First-principles data

At the DFT (r2SCAN) level, C on Si's site with added F near the interface of SiO2 on the polar faces of 4H-SiC (0.8 Å into the 4H-SiC from interface 1, the Si face, (0001), of 4H-SiC against SiO2) (remark: one site in one model; not checked against measurements) shows a passivation energy E_pass vs. F₂ molecules at E_F = E_v + E_g/2 of 4H-SiC (exothermic if negative) of -4.50 eV and a reaction energy of passivation by HF with 1/2 H₂ released (negative if exothermic), E_F at mid-gap of 4H-SiC of -1.68 eV.
At the HISS level, an N dangling bond (backed by three Si) with added F near the interface of Si3N4 on Si(111) (5.1 Å into the amorphous Si3N4 from interface 1) (remark: one site in one model; the site was built around H, so may be tight; a lower structure may be missing; not checked against measurements) shows a passivation energy relative to F₂ molecules (negative if exothermic) with the Fermi level at Si midgap of 0.60 eV and a passivation energy with HF, releasing 1/2 H₂ (negative if exothermic, Fermi level at Si midgap) of 3.64 eV.
According to HISS, an O vacancy with added 2 F near the interface of SiO2 on Si(001) (model 2) (1.4 Å into the amorphous SiO2 from interface 1) (remark: one site in one model; not checked against measurements) has a passivation energy relative to F₂ molecules (negative if exothermic) with the Fermi level at Si midgap of -9.05 eV and a passivation reaction energy (negative if exothermic) from 2 HF, releasing H2 (Fermi level at mid-gap of Si) of -2.97 eV.
At the HISS level, a missing oxygen atom with 2 added fluorine atoms near the interface of SiO₂ with the polar faces of Al₀.₂₅Ga₀.₇₅N (1.0 Å into the amorphous SiO2 from interface 1, the metal face, (0001), of Al0.25Ga0.75N against SiO2) (remark: one site in one model; includes a wider rearrangement of the stack; not checked against measurements) shows a ΔE_rxn for passivation at E_F = (E_C + E_V)/2 of Al₀.₂₅Ga₀.₇₅N (molecular F₂ reservoir, negative = exothermic) of -9.68 eV and a passivation reaction energy (negative if exothermic) from 2 HF, releasing H2 (Fermi level at mid-gap of Al0.25Ga0.75N) of -3.60 eV.
According to HSE06+D3(BJ), a Se vacancy with added F near the interface of amorphous Al2O3 on monolayer WSe2 (1.6 Å into the monolayer WSe2 from interface 1) (remark: one site in one model; includes a wider rearrangement of the stack; not checked against measurements) has an energy of the passivation reaction with F₂ molecules as the atom reservoir, Fermi level at the mid-gap of monolayer WSe₂, exothermic < 0 of -4.47 eV and a passivation reaction energy (negative if exothermic) from HF, releasing 1/2 H2 (Fermi level at mid-gap of monolayer WSe2) of -1.57 eV.
At the HISS level, an interfacial O-vacancy–2F complex at the Al₂O₃/GaAs(001) interface with As termination (1.8 Å into the amorphous Al2O3 from interface 1, the upper As-terminated (001) face of GaAs against Al2O3) (remark: one site in one model; not checked against measurements) shows a ΔE_rxn for passivation at E_F = (E_C + E_V)/2 of GaAs (molecular F₂ reservoir, negative = exothermic) of -10.39 eV and a passivation reaction energy (negative if exothermic) from 2 HF, releasing H2 (Fermi level at mid-gap of GaAs) of -4.31 eV.
According to hybrid DFT (HSE06), a regular Ge-Ge bond plus F near the GeO₂-on-Ge(001) interface (1.1 Å into the Ge from interface 1) (remark: one site in one model; not checked against measurements) has a passivation energy relative to F₂ molecules (negative if exothermic) with the Fermi level at Ge midgap of -2.34 eV and a passivation energy with HF, releasing 1/2 H₂ (negative if exothermic, Fermi level at Ge midgap) of 0.57 eV.
According to hybrid DFT (HSE06), an O vacancy with added F near the interface of Si4O5N2 on Si(001) (0.6 Å into the Si from interface 2) (remark: one site in one model; a nearby site is lower; a lower state of another sort isn't counted; not checked against measurements) has a passivation energy relative to F₂ molecules (negative if exothermic) with the Fermi level at Si midgap of -3.37 eV and a passivation energy with HF, releasing 1/2 H₂ (negative if exothermic, Fermi level at Si midgap) of -0.47 eV.